First-principles data

A (11-20)-oriented surface of IrRu3 [P-6m2] (d_slab = 4.0 Å) was studied in HSE06, where its work function equals 4.50 eV.

Within LDA, a (001)-oriented surface of In2Ag4Au3 [C2/m] (d_slab = 8.2 Å) is found to have a work function of 4.70 eV.